Ag2HgSnS2Te2 in Fmm2
functional: GGA-PBEsol
a: 8.427 Å
b-axis length: 8.790 Å
lattice parameter c: 12.17 Å
ρ_calc: 6.296 g/cm³
mean distance to the closest neighbouring atom: 2.570 Å
mean nearest-neighbour (NN) distance of sulfur for a coordination number of 4: 2.528 Å

Ra2PdO3 in Immm, neutral O vacancy (V(O)) (next to 2 Pd), 30-atom simulation cell
functional: r²SCAN
average nearest-neighbor outward relaxation at the defect site: -0.146 Å
largest displacement of a host atom: 0.146 Å

Nb3VN4(11-20) surface in P3m1, 7.8 Å slab
functional: GGA-PBEsol
surface formation energy: 1.65 J/m2

TiNbWAl(110) surface in P4mm, 4.6 Å slab
functional: PBEsol+DMFT
largest long-lived d-shell local moment in the paramagnetic state: 0.174 μ_B
largest instantaneous d-shell moment m_inst: 1.761 μ_B
quasiparticle mass renormalisation: 1.101

Li4BaBi2 in R-3m, (10-10) surface, 5.6 Å film
functional: PET-OMat-S (machine-learned potential)
remark: doubtful: the cells may differ in a second way, such as a distortion that only some of them made, so their differences needn't come from the stated change
surface formation energy: 0.47 J/m2

PrGeSi in Imma
functional: PBEsol+U
remark: doubtful: the cells may differ in a second way, such as a distortion that only some of them made, so their differences needn't come from the stated change
magnetic moment per atom: 0.68 μB/atom

ordered BiSbS1.5Se1.5 in Pmc21, 2D form, 1 layer thick
functional: r2SCAN+D3(BJ)
remark: doubtful
valence band maximum below the vacuum level: 5.72 eV

Zr3Nb2Sn3 in P63/mcm
functional: mBEEF
DOS within ~0.4 eV of E_F: 0.649 states/eV per atom